Calculated properties

| formula | symmetry | method | result |
|---|---|---|---|
| NaCuInCl$_{6}$ | C2 | r2SCAN+rVV10 shifted to the HSE06 gap | n(0) 1.78; high-frequency dielectric constant ε$_{∞}$ 3.18; refractive index at a wavelength of 589 nm 1.82; long-wavelength refractive-index anisotropy 0.122; Δn(589 nm) 0.149; Abbe's number 24 |
| NpCo$_{2}$Ge$_{2}$ | I4/mmm | r²SCAN | Np spin moment magnitude (with SOC) 3.44 μB; Co spin moment magnitude (with SOC) 1.08 μB |
| PdGaCrO$_{6}$ | P4$_{2}$nm | r²SCAN | mean atomic spin moment of chromium including its induced spin density 1 μB |
| Fr2NpI6 | Fm-3m | r2SCAN+U | Fr-site V$_{zz}$ -0.005 ×10²¹ V/m²; asymmetry parameter η of the Fr EFG tensor 0.00; I-site V$_{zz}$ 13.5 ×10²¹ V/m²; asymmetry parameter η of the I EFG tensor 0.00; abs(C$_{Q}$) for I 224 MHz; highest-frequency I NQR line 67.2 MHz |